{"formula": "bare m-HfO2(001) surface", "case": "F atom (bonded to B) of intact adsorbed BF3, adsorbed at a surface density of 0.95 × 10¹⁴ per cm²", "xc": "r²SCAN on r²SCAN+rVV10 geometries", "remark": "the surface is metastable, as it has a lower form; partly dissociated, with a bond stretched by over 18%; at best metastable, as a reacted form is lower; a bond of the surface opens", "initial-state Bader charge of F (no core hole) [e]": -0.82, "Bader charge of F with the core hole (hole charge included) [e]": 0.02, "screening electrons gained by the adsorbate with the core hole (Bader count, which overstates charge transfer)": 0.16}
{"formula": "free-standing SnO2(100) (α-PbO2-type parent phase, Pbcn, No. 60, thickness of 3 cation layers)", "case": "bare slab, Miller indices for a 4.7 × 5.7 × 5.2 Å cell", "xc": "r²SCAN on r²SCAN+rVV10 geometries", "remark": "not checked against measurements", "specific surface energy (mean of both faces) [J/m²]": 1.90, "energy difference ΔE relative to the bulk tetragonal rutile (P42/mnm) phase [meV per cation]": 1232.7, "bulk energy of the corresponding polymorph with respect to rutile (P42/mnm) [meV per cation]": 50.4, "absolute value of the vacuum-level discontinuity across the film [eV]": 0.00}
{"formula": "WO2Cl2* → WO2Cl* + Cl* step on Si-terminated t-WSi2(112) at a CH3 precoverage of 4.8 nm⁻²", "case": "slab cell with a surface area of 1.24 nm²", "xc": "rev-vdW-DF2", "remark": "the barrier may be far too high, as the path may not begin at the reactant's lowest pose; the saddle has no imaginary mode on a rigid slab; the surface itself rearranges; the layer rearranges into a higher form than its reference, and a lower one may exist", "length of the breaking W-Cl bond in the transition state [angstrom]": 4.34, "q_Bader(ads) at the TS [e]": -1.56, "zero-point vibrational energy correction to the forward reaction barrier [eV]": -0.01}
{"formula": "Ni", "sg": "Fm-3m", "case": "phosphorus in an interstitial position, ferromagnetic state, most favorable site, P–Ni coordination number 6", "xc": "RPBE", "energy quantum of the softest of the three localised phosphorus vibrations with the host held fixed [meV]": 53, "P LVM energy (middle of 3 modes, fixed host) [meV]": 53, "energy of the highest of the three local vibrational modes of P in a frozen host lattice [meV]": 53}
{"formula": "MgZnSe2", "sg": "P-4m2", "case": "interstitial O, an ordered alloy", "xc": "DFT-HSE06", "remark": "a lower state may be missing; this method missed its lab check", "maximum stable charge state [e]": 1, "lowest stable charge state q [e]": -2}
{"formula": "GaN with dual cation substitution by Zn (8.33%) and Zr (8.33%) in the layered-hexagonal (h-BN-type) phase, layers held planar", "case": "0% biaxial strain relative to the wurtzite phase's (0001) plane, one Ga40Zn4Zr4N48 SQS cell", "xc": "DFT (LDA)", "remark": "not checked against measurements", "relative energy (wurtzite film = 0) [meV per formula unit]": 444.8}
{"formula": "C", "sg": "Fd-3m", "case": "substitutional gallium impurity, charge 0, spin 1/2, about C3v symmetry, nucleus: Ga with 4 C at 1.78 to 1.86 Å, part of the defect, 1.86 Å from the atom with the most spin", "xc": "r²SCAN on HSE06 geometries", "⁶⁹Ga nuclear quadrupole coupling eQV_zz/h [MHz]": 76.5, "Voronoi spin population of the atom [electrons]": 0.066}
{"formula": "Hf0.5Zr0.5O2 in the antipolar Pbca structure, dual-substituted on the cation sublattice with 6.25% Si and 6.25% Ce", "case": "0 GPa, Hf14Zr14Si2Ce2O64 quasirandom supercell, single configuration", "xc": "DFT (LDA)", "remark": "not checked against measurements", "pseudocubic lattice parameter, shortest axis [angstrom]": 4.986, "second-longest pseudocubic lattice parameter [angstrom]": 5.039, "longest cell edge in the pseudocubic setting [angstrom]": 5.189}
{"formula": "short-circuited NiAl(110)/ZrO2(001)/NiAl(110) capacitor with a ferroelectric Pca2_1 film", "case": "tFE = 8 cation layers, NiAl (CsCl type) strained to the FE, abrupt interfaces, single domain, P referenced to Fm-3m fluorite", "xc": "LDA on r²SCAN+rVV10 geometries", "remark": "the same calculation in r2SCAN+rVV10 missed its lab check; the electrode is strained by up to 7.8%; an electrode reconstructed; includes any change in the interface's bonding", "change in electron Schottky barrier height on polarization reversal (P away from minus toward the electrode) [eV]": 0.18}
{"formula": "H-terminated Al0.25Ga0.75N(0001)-(2×2) with N adatoms", "case": "reaction Mg(C5H5)2(g) + H* → MgC5H5* + C5H6(g) (exchange with a surface group; the molecule's C atom bonds to the surface group's H atom, and the rest of the molecule stays on the surface) at a surface N adatom, in-plane supercell area 1.04 nm²", "xc": "r²SCAN+rVV10", "remark": "not checked against measurements; a higher saddle may lie on the way; one random arrangement of the alloy; the saddle covers only a later part of the step; the saddle covers only part of the step", "ΔE‡_rev (adsorbed products) [eV]": 0.52}
{"formula": "CH3 adsorbed on Ru(0001) precovered with 0.6 cymene per nm²", "case": "1.59 nm² cell, cymene: p-cymene", "xc": "optB88-vdW//rev-vdW-DF2", "remark": "the same calculation in rev-vdW-DF2 missed its lab check on clean surfaces; the clean surface's cell may differ in width", "shift in adsorption energy vs. the clean surface (positive if weaker) [eV]": 0.09}
{"formula": "bixbyite In2O3", "case": "yttrium-for-indium substitution, In site with C2 symmetry, charge state +2, free-carrier scattering neglected, defect concentration 1 × 10²⁰ cm⁻³", "xc": "PBEsol (partly with r²SCAN force constants) + T-matrix and Boltzmann transport", "remark": "the same calculation in r2SCAN missed its lab check on dopants that give free carriers; the defect's scattering is probably a little low", "average inverse relaxation time for phonon-defect scattering at 0.5 THz (force-constant change ΔK only) [ns⁻¹]": 0.11, "average inverse relaxation time for phonon-defect scattering at 1 THz (force-constant change ΔK only) [ns⁻¹]": 1.6, "average inverse relaxation time for phonon-defect scattering at 1.5 THz (force-constant change ΔK only) [ns⁻¹]": 8.7, "average inverse relaxation time for phonon-defect scattering at 2 THz (force-constant change ΔK only) [ns⁻¹]": 31, "average inverse relaxation time for phonon-defect scattering at 3 THz (force-constant change ΔK only) [ns⁻¹]": 82, "average inverse relaxation time for phonon-defect scattering at 4 THz (force-constant change ΔK only) [ns⁻¹]": 78}